{"compound": "hexagonal TiVInC", "space_group": "P63mc, hexagonal", "method": "PBEsol", "elastic tensor component C33 [GPa]": 262.3, "elastic tensor component C44 [GPa]": 104.8, "νH": 0.225, "polycrystalline longitudinal sound velocity [km s⁻¹]": 6.287, "vt (polycrystal) [km s⁻¹]": 3.747, "Debye temperature from elastic constants [K]": 514.8}
{"compound": "tetragonal HfWGe2Si2", "space_group": "P4mm, tetragonal", "method": "PBEsol", "elastic tensor component C33 [GPa]": 303.6, "elastic tensor component C44 [GPa]": 169.4, "Drude ħω_p (rms average over x, y and z) [eV]": 4.781, "ab-plane unscreened plasma frequency [eV]": 5.315, "unscreened plasma frequency along c [eV]": 3.474, "ρ × λ (directional average) [10⁻¹⁶ Ω m²]": 15.67}
{"compound": "tetragonal HgAg2SiS4", "space_group": "I-42m, tetragonal", "method": "PBEsol", "elastic tensor component C33 [GPa]": 85.03, "elastic tensor component C44 [GPa]": 22.80, "νH": 0.379, "polycrystalline longitudinal sound velocity [km s⁻¹]": 4.104, "vt (polycrystal) [km s⁻¹]": 1.811, "Debye temperature from elastic constants [K]": 218.1}
{"compound": "tetragonal ScGaAl2N4", "space_group": "P-42m, tetragonal", "method": "WC", "elastic tensor component C33 [GPa]": 248.2, "elastic tensor component C44 [GPa]": 108.3, "νH": 0.318, "polycrystalline longitudinal sound velocity [km s⁻¹]": 8.466, "vt (polycrystal) [km s⁻¹]": 4.370, "Debye temperature from elastic constants [K]": 641.2}
{"compound": "trigonal TiV2SiC4", "space_group": "P3m1, trigonal", "method": "HSE06", "elastic tensor component C33 [GPa]": 365.3, "elastic tensor component C44 [GPa]": 47.23, "νH": 0.340, "polycrystalline longitudinal sound velocity [km s⁻¹]": 8.744, "vt (polycrystal) [km s⁻¹]": 4.305, "Debye temperature from elastic constants [K]": 640.6}
{"compound": "tetragonal Hf3NbCN3", "space_group": "I4mm, tetragonal", "method": "PBEsol", "elastic tensor component C33 [GPa]": 575.6, "elastic tensor component C44 [GPa]": 146.1, "νH": 0.233, "polycrystalline longitudinal sound velocity [km s⁻¹]": 6.487, "vt (polycrystal) [km s⁻¹]": 3.828, "Debye temperature from elastic constants [K]": 561.1}
{"compound": "rhombohedral BaSrNBr", "space_group": "R3m, rhombohedral", "method": "PBEsol", "elastic tensor component C33 [GPa]": 92.96, "elastic tensor component C44 [GPa]": 23.87, "νH": 0.275, "polycrystalline longitudinal sound velocity [km s⁻¹]": 3.887, "vt (polycrystal) [km s⁻¹]": 2.166, "Debye temperature from elastic constants [K]": 243.7}
{"compound": "rhombohedral SrC6", "space_group": "R-3m, rhombohedral", "method": "LDA", "elastic tensor component C33 [GPa]": 128.0, "elastic tensor component C44 [GPa]": 17.51, "νH": 0.242}
{"compound": "rhombohedral Cd3ZnSTe3", "space_group": "R3m, rhombohedral", "method": "PBEsol", "elastic tensor component C33 [GPa]": 80.74, "elastic tensor component C44 [GPa]": 14.17, "νH": 0.340, "polycrystalline longitudinal sound velocity [km s⁻¹]": 3.487, "vt (polycrystal) [km s⁻¹]": 1.716, "Debye temperature from elastic constants [K]": 184.5}
{"compound": "Hg3Mg5S5Se3", "space_group": "P3m1", "method": "PBEsol", "elastic tensor component C33 [GPa]": 81.38, "elastic tensor component C44 [GPa]": 13.92, "νH": 0.366, "polycrystalline longitudinal sound velocity [km s⁻¹]": 4.002, "vt (polycrystal) [km s⁻¹]": 1.839, "Debye temperature from elastic constants [K]": 211.3}
{"compound": "tetragonal Al3BN2P2", "space_group": "P-4m2, tetragonal", "method": "r2SCAN", "elastic tensor component C33 [GPa]": 228.6, "elastic tensor component C44 [GPa]": 136.9, "νH": 0.228, "empirically predicted hardness HV [GPa]": 15.79, "polycrystalline longitudinal sound velocity [km s⁻¹]": 10.05, "vt (polycrystal) [km s⁻¹]": 5.966}
{"compound": "tetragonal VZrTa2Ge2", "space_group": "I4mm, tetragonal", "method": "PBEsol", "elastic tensor component C33 [GPa]": 320.7, "elastic tensor component C44 [GPa]": 38.27, "νH": 0.366}
{"compound": "rhombohedral In5As2Sb3", "space_group": "R3m, rhombohedral", "method": "PBEsol", "elastic tensor component C33 [GPa]": 87.06, "elastic tensor component C44 [GPa]": 19.62, "νH": 0.298, "empirically predicted hardness HV [GPa]": 3.291, "polycrystalline longitudinal sound velocity [km s⁻¹]": 3.665, "vt (polycrystal) [km s⁻¹]": 1.964}
{"compound": "tetragonal LiNa2AgI4", "space_group": "I-42m, tetragonal", "method": "PBEsol", "elastic tensor component C33 [GPa]": 20.30, "elastic tensor component C44 [GPa]": 1.46, "highest phonon frequency at q = 0 for the cell used in the calculation [cm-1]": 268.6, "mixing energy relative to LiAg3I4 and LiNa3I4 in the I-42m structure [meV/atom]": 7.230, "νH": 0.436, "polycrystalline longitudinal sound velocity [km s⁻¹]": 2.224}
{"compound": "Hf2Zr2As", "space_group": "P-3m1", "method": "HSE06", "elastic tensor component C33 [GPa]": 170.6, "elastic tensor component C44 [GPa]": 45.29, "νH": 0.310, "polycrystalline longitudinal sound velocity [km s⁻¹]": 4.217, "vt (polycrystal) [km s⁻¹]": 2.212, "Debye temperature from elastic constants [K]": 261.8}
{"compound": "tetragonal Lu2MoO6", "space_group": "I-42m, tetragonal", "method": "PBEsol", "elastic tensor component C33 [GPa]": 229.5, "elastic tensor component C44 [GPa]": 38.60, "νH": 0.353, "polycrystalline longitudinal sound velocity [km s⁻¹]": 5.199, "vt (polycrystal) [km s⁻¹]": 2.476, "Debye temperature from elastic constants [K]": 349.7}
{"compound": "rhombohedral W3TeSe8", "space_group": "R-3m, rhombohedral", "method": "rVV10", "elastic tensor component C33 [GPa]": 49.84, "elastic tensor component C44 [GPa]": 8.70, "highest phonon frequency at q = 0 for the cell used in the calculation [cm-1]": 219.1, "νH": 0.322}
{"compound": "trigonal La2PdAl6", "space_group": "P-3m1, trigonal", "method": "PBEsol", "elastic tensor component C33 [GPa]": 113.7, "elastic tensor component C44 [GPa]": 46.71, "νH": 0.294, "polycrystalline longitudinal sound velocity [km s⁻¹]": 5.111, "vt (polycrystal) [km s⁻¹]": 2.763, "Debye temperature from elastic constants [K]": 337.2}
{"compound": "tetragonal AgLa2", "space_group": "P4/mmm, tetragonal", "method": "PBEsol", "elastic tensor component C33 [GPa]": 43.53, "elastic tensor component C44 [GPa]": 27.19, "Drude ħω_p (rms average over x, y and z) [eV]": 3.832, "ab-plane unscreened plasma frequency [eV]": 4.167, "unscreened plasma frequency along c [eV]": 3.053, "ρ × λ (directional average) [10⁻¹⁶ Ω m²]": 12.38}
{"compound": "CsAlC2S6", "space_group": "R-3", "method": "PBEsol", "elastic tensor component C33 [GPa]": 40.35, "elastic tensor component C44 [GPa]": 5.76, "highest phonon frequency at q = 0 for the cell used in the calculation [cm-1]": 903.8, "νH": 0.301, "polycrystalline longitudinal sound velocity [km s⁻¹]": 4.190, "vt (polycrystal) [km s⁻¹]": 2.234}
{"compound": "tetragonal YCu2GeSi", "space_group": "I4mm, tetragonal", "method": "PBEsol", "elastic tensor component C33 [GPa]": 203.8, "elastic tensor component C44 [GPa]": 83.47, "νH": 0.258, "polycrystalline longitudinal sound velocity [km s⁻¹]": 5.678, "vt (polycrystal) [km s⁻¹]": 3.245, "Debye temperature from elastic constants [K]": 428.1}
{"compound": "tetragonal LaPt2As2", "space_group": "I4/mmm, tetragonal", "method": "PBEsol", "elastic tensor component C33 [GPa]": 189.0, "elastic tensor component C44 [GPa]": 30.37, "Drude ħω_p (rms average over x, y and z) [eV]": 5.281, "ab-plane unscreened plasma frequency [eV]": 5.954, "unscreened plasma frequency along c [eV]": 3.573, "ρ × λ (directional average) [10⁻¹⁶ Ω m²]": 12.38}
{"compound": "trigonal ZrMoGeS6", "space_group": "P3m1, trigonal", "method": "rVV10", "elastic tensor component C33 [GPa]": 47.23, "elastic tensor component C44 [GPa]": 13.05, "νH": 0.241}
{"compound": "tetragonal ZrTi2CuN", "space_group": "P4/mmm, tetragonal", "method": "HSE06", "elastic tensor component C33 [GPa]": 381.5, "elastic tensor component C44 [GPa]": 85.93, "νH": 0.248, "polycrystalline longitudinal sound velocity [km s⁻¹]": 7.241, "vt (polycrystal) [km s⁻¹]": 4.190, "Debye temperature from elastic constants [K]": 567.3}
{"compound": "rhombohedral B4P2AsSb", "space_group": "R3m, rhombohedral", "method": "PBEsol", "elastic tensor component C33 [GPa]": 348.7, "elastic tensor component C44 [GPa]": 111.8, "νH": 0.159, "empirically predicted hardness HV [GPa]": 18.76, "polycrystalline longitudinal sound velocity [km s⁻¹]": 8.153, "vt (polycrystal) [km s⁻¹]": 5.193}
{"compound": "hexagonal LaSH", "space_group": "P63/mmc, hexagonal", "method": "r2SCAN", "elastic tensor component C33 [GPa]": 131.9, "elastic tensor component C44 [GPa]": 54.23, "νH": 0.225, "polycrystalline longitudinal sound velocity [km s⁻¹]": 5.468, "vt (polycrystal) [km s⁻¹]": 3.258, "Debye temperature from elastic constants [K]": 408.6}
{"compound": "rhombohedral In5AsSb4", "space_group": "R3m, rhombohedral", "method": "PBEsol", "elastic tensor component C33 [GPa]": 82.66, "elastic tensor component C44 [GPa]": 18.87, "νH": 0.297, "empirically predicted hardness HV [GPa]": 3.178, "polycrystalline longitudinal sound velocity [km s⁻¹]": 3.587, "vt (polycrystal) [km s⁻¹]": 1.928}
{"compound": "trigonal Cu2GaAlO4", "space_group": "P-3m1, trigonal", "method": "PBEsol", "elastic tensor component C33 [GPa]": 538.6, "elastic tensor component C44 [GPa]": 33.54, "νH": 0.321, "polycrystalline longitudinal sound velocity [km s⁻¹]": 6.846, "vt (polycrystal) [km s⁻¹]": 3.514, "Debye temperature from elastic constants [K]": 536.2}
{"compound": "La2GaAl2Ge", "space_group": "P-6m2", "method": "PBEsol", "elastic tensor component C33 [GPa]": 99.67, "elastic tensor component C44 [GPa]": 64.78, "νH": 0.201, "polycrystalline longitudinal sound velocity [km s⁻¹]": 5.136, "vt (polycrystal) [km s⁻¹]": 3.143, "Debye temperature from elastic constants [K]": 361.8}
{"compound": "Mg2Pt4Pd2B", "space_group": "I4/mmm", "method": "PBEsol", "elastic tensor component C33 [GPa]": 256.7, "elastic tensor component C44 [GPa]": 62.19, "νH": 0.347, "polycrystalline longitudinal sound velocity [km s⁻¹]": 4.552, "vt (polycrystal) [km s⁻¹]": 2.203, "Debye temperature from elastic constants [K]": 302.9}
{"compound": "rhombohedral Pb3Ge11", "space_group": "R3m, rhombohedral", "method": "PBEsol", "elastic tensor component C33 [GPa]": 101.2, "elastic tensor component C44 [GPa]": 25.73, "νH": 0.274, "polycrystalline longitudinal sound velocity [km s⁻¹]": 3.768, "vt (polycrystal) [km s⁻¹]": 2.103, "Debye temperature from elastic constants [K]": 233.9}
{"compound": "rhombohedral RbInO2", "space_group": "R-3m, rhombohedral", "method": "PBEsol", "elastic tensor component C33 [GPa]": 169.7, "elastic tensor component C44 [GPa]": 39.19, "νH": 0.282, "polycrystalline longitudinal sound velocity [km s⁻¹]": 5.045, "vt (polycrystal) [km s⁻¹]": 2.780, "Debye temperature from elastic constants [K]": 370.7}